Calculated properties

## Al₃CoNb₂, (10-10)-oriented film, about 13 Å thick (on the ordered crystal's own axes)
optB88-vdW results
electronic density of states near the Fermi level (within about 0.2 eV): 0.631 states/eV per atom